{"formula": "cubic Cs2TlMnCl6", "sg": "Fm-3m, No. 225", "case": "neutral Tl_Cs, cell size N_atoms = 40", "xc": "r2SCAN+rVV10", "electronic DOS in a window of about ±0.4 eV centered on the Fermi energy [states/eV per atom]": 0.159, "spin polarisation in the vicinity of the Fermi level [%]": 89.54, "total spin moment ms of the cell [μ_B]": 16, "maximum atom-resolved spin moment [μ_B]": 4.048}
{"formula": "trigonal Au7Ag2", "sg": "P-31m, No. 162", "case": "Cd_Au (next to 6 Ag and 6 Au), sublattice concentration 1/21", "xc": "hybrid DFT (HSE06)", "remark": "doubtful", "energy of substitution [eV]": -0.24}
{"formula": "Ba2Zr3O8", "sg": "C2/m", "xc": "MACE-MPA-0 (machine-learned potential)", "Hill shear modulus [GPa]": 35.79, "E_VRH [GPa]": 95.43, "frequency of the highest optical mode at Γ in the computed cell [1/cm]": 602.3, "ν (Hill average)": 0.333, "longitudinal wave velocity of the polycrystalline aggregate [km s⁻¹]": 5.344, "shear sound speed (polycrystalline) [km s⁻¹]": 2.672}
{"formula": "tetragonal CsO4Br", "sg": "I41/amd, No. 141", "xc": "HSE06+BSE", "Eb^exc of the direct-exciton ground state [eV]": 3.507, "excitation energy of the lowest-lying bright excitonic state [eV]": 4.055}
{"formula": "Na2Ba2UO2S4", "sg": "P-1", "xc": "hybrid DFT (HSE06)", "computed max. energy gap near EF [eV]": 2.699, "computed ε(lowest unoccupied) − ε(highest occupied) [eV]": 2.699}
{"formula": "monoclinic RbLiZnO2", "sg": "C2/m, No. 12", "case": "Mg_Zn, sublattice concentration 1/6", "xc": "PET-OMat-S (machine-learned potential)", "energy of substitution [eV]": -2.03}
{"formula": "trigonal Ni31Si12", "sg": "P321, No. 150", "case": "neutral V_Ni (site 8 of 8), cell size N_atoms = 43", "xc": "DFT (LDA)", "electronic DOS in a window of about ±0.4 eV centered on the Fermi energy [states/eV per atom]": 0.702}
{"formula": "monoclinic CsPdBr3", "sg": "C2/c, No. 15", "case": "(110) facet, film thickness 12.7 Å", "xc": "DFT-PBEsol", "CBM depth below vacuum [eV]": 4.10}
{"formula": "2H-barium nickelate", "sg": "P63/mmc, No. 194", "case": "Cu_Ni, sublattice concentration 1/6", "xc": "PBEsol+SOC", "remark": "doubtful", "computed max. energy gap near EF [eV]": 0.518}
{"formula": "Ti3Sb", "sg": "I4/mcm", "case": "(101) surface, 9.3 Å film", "xc": "DFT (LDA)", "electronic DOS in a window of about ±0.2 eV centered on the Fermi energy [states/eV per atom]": 1.171}
{"formula": "triclinic Y3RhSi3", "sg": "P-1, No. 2", "case": "neutral Y_i, cell size N_atoms = 28", "xc": "hybrid DFT (HSE06)", "electronic DOS in a window of about ±0.4 eV centered on the Fermi energy [states/eV per atom]": 0.393}
{"formula": "RbK2Cu3As2", "sg": "R-3m", "case": "P substituting for As, 1 in 8", "xc": "hybrid DFT (HSE06)", "computed max. energy gap near EF [eV]": 2.066, "computed ε(lowest unoccupied) − ε(highest occupied) [eV]": 2.066}
{"formula": "LaTaO4", "sg": "Cmc21", "case": "H substituting for O (site 3 of 4), 1 in 16", "xc": "DFT-PBEsol", "unit-cell edge length a [angstrom]": 3.952, "length of lattice vector b [angstrom]": 14.68, "unit-cell parameter c [angstrom]": 5.509, "mean distance between the dopant and the closest atom [angstrom]": 1.935, "volumetric strain based on volume per atom [%]": -1.325}
{"formula": "trigonal molybdenum mononitride", "sg": "P3m1, No. 156", "case": "Br_N, sublattice concentration 1/18", "xc": "DFT-PBEsol", "electronic DOS in a window of about ±0.4 eV centered on the Fermi energy [states/eV per atom]": 0.558}
{"formula": "cubic PbF3", "sg": "Fm-3m, No. 225", "case": "(001) facet, film thickness 9.0 Å", "xc": "hybrid DFT (HSE06)", "mean NN distance [angstrom]": 2.086, "film thickness t from the outermost nuclear positions [angstrom]": 8.311, "shortest interatomic contact [angstrom]": 1.991}
{"formula": "tetragonal Mg7Sn", "sg": "I4/mmm, No. 139", "case": "In_Sn, sublattice concentration 1/9", "xc": "optB88-vdW", "electronic DOS in a window of about ±0.4 eV centered on the Fermi energy [states/eV per atom]": 0.387}